DFT results

We ran HSE on Al3S4 [P-43m] (remark: doubtful: it includes the strain energy of another functional's geometry) and found that its formation energy from the elements is -0.95 eV per atom.
We ran r²SCAN+SOC on BiIn2S [P4/mmm] and found that its formation energy from the elements is -0.23 eV per atom.
We ran HSE on Ni2La3 [I4/mmm] and found that its formation energy from the elements is -0.16 eV per atom.
When C6H4BClF3NO2 [C2/c] is calculated with SevenNet-0+D3(BJ) (machine-learned potential), the formation energy from the elements is -0.81 eV per atom.
We ran PET-OMAD-S (machine-learned potential) on BiCdLi [Cmcm] (remark: doubtful: it includes the strain energy of another functional's geometry) and found that its formation energy from the elements is -0.13 eV per atom.
When W3ZrHf2N6 [P-62m] is calculated with PET-OMat-S (machine-learned potential), the formation energy from the elements is -0.94 eV per atom.
When RbCsSc2S4 [P-6m2] is calculated with TM, the formation energy from the elements is -1.85 eV per atom.
We ran vdW-DF3-opt2 on CsCl-type InLa and found that its formation energy from the elements is -0.53 eV per atom.
When SnNi2Cu [P4/mmm] is calculated with RPA@r²SCAN (remark: doubtful: it includes the strain energy of another functional's geometry), the formation energy from the elements is -0.15 eV per atom.
When Ti6TaZr [Amm2] is calculated with r²SCAN, the formation energy from the elements is 0.06 eV per atom.
We ran r²SCAN on Ga2MgSe3Te [P1] (42% unlike-species pairs, P1 ordering) and found that its formation energy from the elements is -0.84 eV per atom.
When Pb2Hg3S4Se [Imm2] is calculated with HSE, the formation energy from the elements is -0.25 eV per atom.
When Pt2VTaSe8 [P-1] is calculated with HSE (remark: doubtful: it includes the strain energy of another functional's geometry), the formation energy from the elements is -0.66 eV per atom.
When Re2S3Se [R3m] is calculated with vdW-DF3-opt2 (remark: doubtful: it relaxed to a cell whose proportions differ from the given one's by over 8%), the formation energy from the elements is -0.34 eV per atom.
We ran RPA@r²SCAN on Cr2La2C3 [C2/m] and found that its formation energy from the elements is -0.22 eV per atom.
When Zn3Cd3SSe5 [P3m1] is calculated with r²SCAN (remark: doubtful: it includes the strain energy of another functional's geometry), the formation energy from the elements is -0.78 eV per atom.
When Pb2Mg2SbPAs2 [P1] is calculated with HSE, the formation energy from the elements is -0.17 eV per atom.
We ran r²SCAN+rVV10 on Cu2Se3 [Cmcm] and found that its formation energy from the elements is -0.01 eV per atom.
We ran SOGGA11 on In6ScMg [P4/mmm] and found that its formation energy from the elements is -0.20 eV per atom.
We ran r²SCAN+rVV10 on GaPd5P [P4/mmm] and found that its formation energy from the elements is -0.60 eV per atom.
We ran TM on Mo4TaSe10 [P1] (remark: doubtful: it includes the strain energy of another functional's geometry) and found that its formation energy from the elements is -0.76 eV per atom.
We ran MS-PBEl on ZnZr2C [P63/mmc] (remark: doubtful: it includes the strain energy of another functional's geometry) and found that its formation energy from the elements is -0.56 eV per atom.
When Ti2Ta2Cr2C3 [C2/m] is calculated with GGA-PBEsol, the formation energy from the elements is -0.48 eV per atom.
We ran GGA-PBEsol on IrNiRhRu [Cmm2] and found that its formation energy from the elements is 0.36 eV per atom.
We ran r²SCAN+D3(BJ) on GaTaO4 [Imm2] (remark: doubtful: it includes the strain energy of another functional's geometry) and found that its formation energy from the elements is -2.65 eV per atom.
We ran HSE on MnAl2PbO6 [R3] (remark: not the ground state) and found that its formation energy from the elements is -2.09 eV per atom.
When Ti4ZrS10 [P-3m1] is calculated with rVV10, the formation energy from the elements is -1.48 eV per atom.
We ran rSCAN on VWSe4 [Cmm2] (remark: doubtful: it includes the strain energy of another functional's geometry) and found that its formation energy from the elements is -0.68 eV per atom.
We ran MACE-MPA-0 (machine-learned potential) on tetragonal bilayer strontium ruthenate and found that its formation energy from the elements is -2.09 eV per atom.
When Pb4PdCa [Cmcm] is calculated with DFT-LDA (remark: doubtful: it includes the strain energy of another functional's geometry), the formation energy from the elements is -0.30 eV per atom.
When Ni6HfGe6 [P6/mmm] is calculated with HSE (remark: doubtful: it includes the strain energy of another functional's geometry), the formation energy from the elements is -0.37 eV per atom.
When Fe2Sb3 [R-3c] is calculated with r²SCAN+rVV10 (remark: doubtful), the formation energy from the elements is 0.14 eV per atom.